Calculated properties

r²SCAN+rVV10 run on Ca-doped tetragonal (P42/nmc) Hf0.5Zr0.5O2 with Ca on 9.38% of cation sites and compensating vacancies on 4.69% of O sites, fully relaxed Zr15Hf14Ca3O61 supercell, one special quasi-random structure (remark: the tetragonal cell is distorted, and is tetragonal only on average; nearer to cubic than to tetragonal) finished: density = 7.687 g cm⁻³, effective IR-active phonon frequency = 281 cm^-1
DD-r²SCAN + one-dimensional multiphonon theory with HSE06 coupling run on beta-silicon nitride, point defect Pt_i, total spin moment of 1 μB in the -1 charge state and 0 μB in the -2 charge state (remark: one charge is never the lowest (negative U); such values missed their lab check badly, and real capture can be far faster) finished: electron-capture cross section of the -1 charge state at 300 K, direct multiphonon process = 7.8e-22 cm²